First-principles data

| crystal | space group | functional | average volume per atom [Å³/atom] |
|---|---|---|---|
| InAsS₃ | No. 62 | r2SCAN+rVV10 | 23.0 |
| BaHg₅ | No. 191 | GGA-PBEsol | 26.6 |
| LiNbRhTl | No. 216 | r²SCAN | 16.1 |
| TiVAl₄B₁₂ | No. 191 | r²SCAN | 8.3 |
| NaSc4B4O2N | P-3m1 | r²SCAN | 10.8 |
| YBeVO₄ | No. 62 | r²SCAN | 11.1 |
| LaYTc₂O₁₀ | No. 115 | r²SCAN | 17.0 |
| Ca₂(O₂)F₂ | No. 12 | r2SCAN+rVV10 | 12.7 |